Calculated properties

| Formula | Symmetry | System | Functional | Remark | Result |
|---|---|---|---|---|---|
| Al3PAs2(10-10) surface | P63mc | 3.4 Å film | r2SCAN+D3(BJ) | - | computed lowest direct band-gap energy E_dir 3.015 eV |
| Y7Ga3N2 | P2/m | gallium-site mercury (Hg(Ga)) (12-fold site), 1 in 6 | r2SCAN+SOC | - | DOS within ~0.4 eV of E_F 0.412 states/eV per atom |
| molybdenum disilicide | Pnma | silicon-site aluminum (Al(Si)) (10-fold site), 1 in 16 | hybrid DFT (HSE06) | - | DOS within ~0.4 eV of E_F 0.125 states/eV per atom |
| Cs2KIrF6 | Fm-3m | - | hybrid DFT (HSE06) | - | computed E_g 4.69 eV |
| SrRh2SiAs(100) surface | I4mm | 8.2 Å film | MS-B86bl | - | vacuum work function 3.76 eV |
| Pt5InBi | P4/mmm | neutral platinum vacancy (V(Pt)) (12-fold site), 28-atom cell | DFT (PBEsol) | - | DOS within ~0.4 eV of E_F 0.426 states/eV per atom |
| TiCuAl | I4mm | Ag substituting for Cu, 1 in 9 | DFT (PBEsol) | - | ΔE_sub 0.46 eV |
| HfZrS2Se2 | - | Te substituting for S (next to 2 Hf and 1 Zr) in a sheet, 1 in 12 | DFT (r2SCAN) | doubtful | ionization potential (IP) 6.09 eV |
| Fe2Co3Pd | P3m1 | cobalt-site nickel (Ni(Co)) (site 3 of 3), 16.7% Ni | MS-B86bl | - | DOS within ~0.4 eV of E_F 0.860 states/eV per atom; spin polarization P close to the Fermi level -61.10 %; M_tot per cell 20.91 μB; maximum local spin moment 2.790 μB |
| Ca4GeS5 | I4 | - | HLE16 | - | hole conductivity effective mass (directional harmonic mean) 1.148 m0 |
| NaLaSn2O6 | P4/mmm | - | DFT (PBEsol) | - | volume 13.2 A^3/atom |
| ZrCo2Al | Fm-3m | (110) surface, 4.2 Å film | DFT (LDA) | doubtful: it includes the strain energy of another functional's geometry | surface energy γ 2.07 J m⁻² |
| TlO3Cl | R3m | neutral chlorine antisite on the thallium site (Cl(Tl)), 35-atom cell | DFT (LDA) | doubtful: the moment doesn't fit the electron count, so bands are partly filled on this k-mesh | M_tot per cell 1.815 μB; maximum local spin moment 0.651 μB |
| In3N2P | P3m1 | indium-site cadmium (Cd(In)) (site 3 of 6), 1 in 18 | r2SCAN+rVV10+SOC | - | DOS within ~0.4 eV of E_F 0.095 states/eV per atom |
| CsCl-type ruthenium monosilicide | Pm-3m | silicon-site lead (Pb(Si)), 1 in 16 | mBEEF | doubtful: it includes the strain energy of another functional's geometry | ΔE_sub 4.33 eV |
| Sr2BiSbO2S3 | Cm | - | hybrid DFT (HSE06) | - | ΔH_f -1.58 eV atom⁻¹ |
| Cd2AlBiO6 | R3 | - | hybrid DFT (HSE06) | - | computed gap between the highest occupied and lowest unoccupied levels 2.326 eV |
| KIrSe2 | R-3m | (11-20) surface, 11.6 Å film | N12-SX | - | CBM depth below vacuum 2.68 eV |
| ordered BaCaZn0.25Cd0.75 | Cm | - | vdW-DF-C09 | doubtful: it includes the strain energy of another functional's geometry | ΔH_f -0.06 eV atom⁻¹ |
| InGa4AsSb4 | Cm | neutral Cu interstitial, 30-atom cell | hybrid DFT (HSE06) | - | computed gap between the highest occupied and lowest unoccupied levels 0.000 eV |
| ordered ZnAl0.5Ga1.5Se4 | R-3m | - | GAM | - | G_H 21.33 GPa; VRH Young's modulus 56.16 GPa; maximum zone-centre vibrational frequency of the computational cell 279.2 cm^-1; mixing energy relative to ZnGa2Se4 and ZnAl2Se4 in the Fd-3m structure 1.97 meV atom⁻¹; isotropic Poisson ratio (VRH) 0.317; v_L (polycrystal) 3.977 km/s |
| MgCd4S3Te2 | I-4m2 | (100) surface, 6.5 Å film | TM | doubtful: it includes the strain energy of another functional's geometry | surface energy γ 0.42 J m⁻² |
| Fe3RhCo2(110) surface | P4/mmm | 6.0 Å film | DFT (PBEsol) | - | DOS within ~0.2 eV of E_F 0.691 states/eV per atom; spin polarization P close to the Fermi level -51.04 %; maximum local spin moment 3.048 μB |
| Ga5N4P | R3m | - | DFT (PBEsol) | - | DOS within ~0.4 eV of E_F 0.070 states/eV per atom |